sulvanite VCu3S4 (P-43m, No. 215)
functional: revTPSS
directional harmonic mean hole mass ⟨1/m_h*⟩⁻¹: 0.736 m0

chalcopyrite silver gallium disulfide (I-42d, No. 122), +3.6% biaxial strain in the (100) plane
functional: r2SCAN
directional harmonic mean hole mass ⟨1/m_h*⟩⁻¹: 0.530 m0
optical transition energy (median): 5.941 eV
strain-induced change in total energy: 10.67 meV/atom
direction-averaged in-plane stress σ_ip (positive for tension): 2.241 GPa

Al2CS (I-42d, No. 122)
functional: PBEsol+D3
remark: doubtful
directional harmonic mean hole mass ⟨1/m_h*⟩⁻¹: 0.479 m0

CsAuF6 (R-3)
functional: HSE06
remark: doubtful
directional harmonic mean hole mass ⟨1/m_h*⟩⁻¹: 6.572 m0

C14H4Se12 (P21)
functional: LDA
directional harmonic mean hole mass ⟨1/m_h*⟩⁻¹: 1.117 m0

tetragonal barium tungsten oxide, +6.75% shear strain between [001] and [110]
functional: PBEsol
remark: doubtful
directional harmonic mean hole mass ⟨1/m_h*⟩⁻¹: 2.846 m0

NaLi2LaP2 (sodium lithium lanthanum phosphide) (P-3m1, No. 164)
functional: LDA
directional harmonic mean hole mass ⟨1/m_h*⟩⁻¹: 0.461 m0

ordered Ga0.5Al0.5N (Cm, No. 8), +1.5% biaxial strain in the (100) plane
functional: GLLB-SC
directional harmonic mean hole mass ⟨1/m_h*⟩⁻¹: 0.571 m0

Ta4Ir5P5 (tantalum iridium phosphide) (I-4, No. 82)
functional: PBEsol
remark: doubtful: two programs disagree under PBEsol
directional harmonic mean hole mass ⟨1/m_h*⟩⁻¹: 2.212 m0

PbMnMgF6 (lead manganese magnesium fluoride) (P312, No. 149)
functional: PBEsol
remark: doubtful
directional harmonic mean hole mass ⟨1/m_h*⟩⁻¹: 5.609 m0

Mg7S5Se2 (R-3m, No. 166)
functional: r2SCAN
directional harmonic mean hole mass ⟨1/m_h*⟩⁻¹: 0.567 m0

ordered TiGe0.5Si0.5O4 (I-4, No. 82)
functional: PBEsol
remark: doubtful
directional harmonic mean hole mass ⟨1/m_h*⟩⁻¹: 1.539 m0